First-principles data

Q: What does HISS give for Tc on Hf's site in baddeleyite-type HfO2 (net spin 0 μB at charge -3 and 1 μB at charge -4, in a metastable form at charge -3) (remark: one charge is never the lowest (negative U); a lower electronic state was found; this method missed its lab check)?
A: The trap level Et − Ev (3-/4-) is 4.63 eV and the trap depth Ec − Et (3-/4-) is 1.94 eV.

Task: estimate the G₀W₀@r2SCAN + r2SCAN relaxation energies result for an interstitial Cl atom (Cl_i) in monoclinic zirconium oxide (remark: a lower state may be missing; an unsure finite-size correction; the host's gap may be too narrow; not converged with the cell's size; not checked against measurements).
Answer: trap level Et − Ev (3+/+) 1.27 eV

Task: estimate the G₀W₀@r2SCAN + r2SCAN relaxation energies result for an interstitial Co atom (Co_i) in sinoite (disilicon dinitride oxide) (remark: a lower state may be missing; less sure for a partly filled d or f shell; the host's gap may be too narrow; not converged with the cell's size; not checked against measurements).
Answer: trap level Et − Ev (-/2-) 5.91 eV

Task: estimate the DD-r2SCAN result for an interstitial Rh atom (Rh_i) in 4H-carborundum (net spin 0 μB at charge +3 and 1 μB at charge +2).
Answer: trap level Et − Ev (3+/2+) 0.71 eV and trap depth Ec − Et (3+/2+) 2.79 eV

Q: What does r2SCAN+rVV10 give for a vacancy of S in free-standing monolayer PdS2 (pentagonal) (remark: such values missed their lab check)?
A: The trap level Et − Ev (+/0) is -0.36 eV, the trap depth Ec − Et (+/0) is 1.79 eV, the CTL (+1/0) w.r.t. vacuum is -6.11 eV, the trap level Et − Ev (0/-) is 1.60 eV, the trap depth Ec − Et (0/-) is -0.16 eV and the CTL (0/-1) w.r.t. vacuum is -4.16 eV.

Task: estimate the r2SCAN with HSE06 band edges result for Si-site Gd (Gd_Si) in low quartz (silicon dioxide) (remark: a charge may not be stable; an unsure finite-size correction; the carriers may be the host's own; the host's gap may be too narrow; the carriers probably lie mostly on the host's atoms; this method missed its lab check; 4f levels left out).
Answer: trap level Et − Ev (3+/2+) 0.17 eV and trap depth Ec − Et (3+/2+) 7.62 eV

Q: What does DFT-HSE06 give for Y-site La (La_Y) in cubic yttrium(III) oxide (on the 8a site with 6 O neighbours at a mean 2.28 Å) (remark: less sure for a partly filled d or f shell; the carriers may be the host's own; a charge may not be stable; the host's gap may be too narrow)?
A: The trap level Et − Ev (0/-) is 5.33 eV and the trap depth Ec − Et (0/-) is 0.32 eV.

Task: estimate the rev-vdW-DF2 result for a complex of two neighboring Cl_S defects, one in each S plane, in free-standing single-layer 2H-MoS2 (remark: such values missed their lab check).
Answer: trap level Et − Ev (2+/+) 0.14 eV, trap depth Ec − Et (2+/+) 1.59 eV, CTL (+2/+1) w.r.t. vacuum -6.02 eV, trap level Et − Ev (+/0) 1.03 eV, trap depth Ec − Et (+/0) 0.70 eV and CTL (+1/0) w.r.t. vacuum -5.13 eV

Q: What does DFT-r2SCAN give for an interstitial H atom neighboring an interstitial H atom (H_i–H_i) in ZnSe (zinc(II) selenide) (in its lowest form at each charge) (remark: the pair may not be bound; one charge would lose its carrier to a band; not checked against measurements)?
A: The trap level Et − Ev (2+/0) is -0.19 eV, the rate of change with pressure of ET − EV for the (+2/0) level is -80 meV/GPa and the pressure derivative of the (+2/0) level depth below the conduction-band minimum is 146 meV/GPa.

Q: What does DD-r2SCAN give for Ga-site Re (Re_Ga) in GaN (gallium(III) nitride) (net spin 1 μB at charge +3 and 2 μB at charge +2)?
A: The trap level Et − Ev (3+/2+) is 0.58 eV and the trap depth Ec − Et (3+/2+) is 3.11 eV.

Task: estimate the DD-r2SCAN result for P-site Ge (Ge_P) in GaP (gallium(III) phosphide) (in its lowest form at each charge) (remark: not checked against measurements).
Answer: trap level Et − Ev (0/-) 0.29 eV, rate of change with pressure of ET − EV for the (0/-1) level -3 meV/GPa and pressure derivative of the (0/-1) level depth below the conduction-band minimum -14 meV/GPa
Measurements on GaP (F-43m) find a defect level above the valence band of 0.265 eV (for Ge, acceptor).

Q: What does r2SCAN+rVV10+SOC give for a vacancy of S in free-standing monolayer WS2 (2H) under 2% biaxial compression (remark: such values missed their lab check)?
A: The trap level Et − Ev (0/-) is 1.64 eV, the trap depth Ec − Et (0/-) is 0.12 eV and the CTL (0/-1) w.r.t. vacuum is -4.01 eV.

Task: estimate the DFT-HSE06 result for O-site S (S_O) in wurtzite beryllia (remark: the host's gap may be too narrow).
Answer: trap level Et − Ev (0/2-) 8.93 eV and trap depth Ec − Et (0/2-) 0.64 eV

Task: estimate the DFT-HSE06 result for Se on Sn's site in free-standing monolayer 1T-SnSe2 (remark: such values missed their lab check).
Answer: trap level Et − Ev (0/-) 2.01 eV, trap depth Ec − Et (0/-) -0.49 eV and CTL (0/-1) w.r.t. vacuum -4.56 eV

Q: What does HISS give for a vacant O site neighboring Ga-site Al (Va_O–Al_Ga) in InGaZnO4 (indium gallium zinc oxide) [P2/m, No. 10] (with its cations ordered, on the O site with 2 Ga + 2 Zn neighbours at a mean 1.99 Å, net spin 1 μB at charge +1 and 0 μB at charge 0, in a metastable form at charge +1) (remark: one charge is never the lowest (negative U); the pair isn't bound at some charges; this method missed its lab check)?
A: The trap level Et − Ev (+/0) is 2.87 eV and the trap depth Ec − Et (+/0) is 1.17 eV.

Q: What does DD-r2SCAN give for C on N's site next to Ge on Al's site in wurtzite AlN [P63mc] (in its lowest form at each charge) (remark: not checked against measurements)?
A: The trap level Et − Ev (+/0) is 1.43 eV, the rate of change with pressure of ET − EV for the (+1/0) level is -1 meV/GPa and the pressure derivative of the (+1/0) level depth below the conduction-band minimum is 45 meV/GPa.

Task: estimate the DD-PBE0 on r2SCAN geometries result for Ir interstitial in a-SiO2 (mean over cells' lowest sites) (remark: not checked against measurements; a learned potential made the glass; this method may prefer other sites).
Answer: trap level Et − Ev (3+/2+) 1.93 eV and trap level Et − Ev (2+/+) 3.93 eV

Q: What does r2SCAN with HSE06 band edges give for an interstitial N atom (N_i) in α-aluminium oxide [R-3c, No. 167] (remark: a lower state may be missing; the guest may have taken a host atom's site; the host's gap may be too narrow)?
A: The trap level Et − Ev (-/3-) is 5.13 eV and the trap depth Ec − Et (-/3-) is 2.98 eV.

Q: What does r2SCAN+rVV10+SOC give for an adatom of Ga on free-standing monolayer GaSe (remark: such values missed their lab check)?
A: The trap level Et − Ev (+/0) is 1.87 eV, the trap depth Ec − Et (+/0) is 0.70 eV, the CTL (+1/0) w.r.t. vacuum is -4.19 eV, the trap level Et − Ev (0/-) is 2.02 eV, the trap depth Ec − Et (0/-) is 0.55 eV and the CTL (0/-1) w.r.t. vacuum is -4.03 eV.

Q: What does r2SCAN+rVV10 give for Ti_ad on free-standing ML SnO (remark: the same atoms are lower as another defect; such values missed their lab check)?
A: The trap level Et − Ev (2+/+) is 0.61 eV, the trap depth Ec − Et (2+/+) is 2.81 eV, the CTL (+2/+1) w.r.t. vacuum is -5.25 eV, the trap level Et − Ev (+/0) is 1.81 eV, the trap depth Ec − Et (+/0) is 1.61 eV and the CTL (+1/0) w.r.t. vacuum is -4.04 eV.

Task: estimate the r2SCAN with HSE06 band edges result for O-site B (B_O) in cubic scandium(III) oxide [Ia-3, No. 206] (remark: an unsure finite-size correction; the host's gap may be too narrow; the carriers probably lie mostly on the host's atoms).
Answer: trap level Et − Ev (5+/3+) 2.73 eV and trap depth Ec − Et (5+/3+) 2.96 eV

Q: What does DD-RSH-CAM give for Si-site Ir (Ir_Si) in β-trisilicon tetranitride (remark: spin-orbit coupling matters here, and is left out; less sure for a partly filled d or f shell; a charge may not be stable; the carriers may be the host's own)?
A: The trap level Et − Ev (2+/+) is 0.23 eV and the trap depth Ec − Et (2+/+) is 6.65 eV.

Task: estimate the DFT-HSE06 result for an interstitial H atom (H_i) in indium aluminum nitride (InAl7N8) [Cm, No. 8] (an ordered alloy) (remark: a lower state may be missing; the host's gap may be too narrow).
Answer: trap level Et − Ev (+/-) 3.20 eV and trap depth Ec − Et (+/-) 1.35 eV

Task: estimate the DD-RSH-CAM result for an interstitial F atom (F_i) in alpha-arsenic(III) selenide (remark: a lower state may be missing; this method missed its lab check).
Answer: trap level Et − Ev (+/-) 0.85 eV and trap depth Ec − Et (+/-) 1.34 eV

Task: estimate the r2SCAN with HSE06 band edges + a hydrogenic model with r2SCAN's band mass result for an interstitial P atom (P_i) in InN (indium(III) nitride) (remark: an unsure finite-size correction; a lower state may be missing; this method missed its lab check).
Answer: trap level Et − Ev (+/0) 0.67 eV and trap depth Ec − Et (+/0) 0.01 eV

Task: estimate the r2SCAN+rVV10 with HSE06 band edges result for P on Al's site in In3AlAs4 [P-43m] (an ordered alloy) (remark: spin-orbit coupling matters here, and is left out).
Answer: trap level Et − Ev (2+/+) 0.58 eV, trap depth Ec − Et (2+/+) 0.45 eV, trap level Et − Ev (+/0) 0.89 eV and trap depth Ec − Et (+/0) 0.15 eV

Q: What does dielectric-dependent range-separated hybrid r2SCAN give for substitutional defect Sb_Mo in an unsupported 2H-MoTe2 sheet one monolayer thick (remark: such values missed their lab check)?
A: The trap level Et − Ev (2+/+) is -0.13 eV, the trap depth Ec − Et (2+/+) is 2.03 eV, the CTL (+2/+1) w.r.t. vacuum is -5.53 eV, the trap level Et − Ev (+/0) is 0.40 eV, the trap depth Ec − Et (+/0) is 1.50 eV and the CTL (+1/0) w.r.t. vacuum is -5.00 eV.

Task: estimate the rev-vdW-DF2 result for Ag on Sn's site in free-standing monolayer 1T-SnS2 (remark: such values missed their lab check).
Answer: trap level Et − Ev (0/-) 1.11 eV, trap depth Ec − Et (0/-) 0.37 eV, CTL (0/-1) w.r.t. vacuum -5.83 eV, trap level Et − Ev (-/2-) 2.29 eV, trap depth Ec − Et (-/2-) -0.80 eV and CTL (-1/-2) w.r.t. vacuum -4.66 eV

Task: estimate the G₀W₀@r2SCAN + r2SCAN relaxation energies result for an interstitial Cl atom (Cl_i) in rutile magnesium difluoride [P42/mnm, No. 136] (remark: a lower state may be missing; the guest may have taken a host atom's site; an unsure finite-size correction; the carriers may be the host's own; a charge may not be stable; the host's gap may be too narrow; not converged with the cell's size; not checked against measurements).
Answer: trap level Et − Ev (2+/+) 2.05 eV

Q: What does rev-vdW-DF2 give for N on S's site in free-standing monolayer 1T-HfS2 (remark: a shallow level, mostly set by the cell's size; depends on the cell's size; such values missed their lab check)?
A: The trap level Et − Ev (0/-) is 0.20 eV, the trap depth Ec − Et (0/-) is 1.02 eV and the CTL (0/-1) w.r.t. vacuum is -6.32 eV.

Task: estimate the DFT-r2SCAN result for a single Mg impurity in porous organosilicate glass (SiCOH) with methyl groups numbering two-thirds of the Si atoms (mean over cells' lowest sites) (remark: not checked against measurements; the glass is a bond-switching model).
Answer: trap level Et − Ev (2+/0) 3.27 eV

Q: What does r2SCAN+rVV10+SOC give for Co-for-Pd substitution in suspended single-layer penta-PdSe2 (remark: such values missed their lab check)?
A: The trap level Et − Ev (0/-) is 1.89 eV, the trap depth Ec − Et (0/-) is -0.29 eV and the CTL (0/-1) w.r.t. vacuum is -3.72 eV.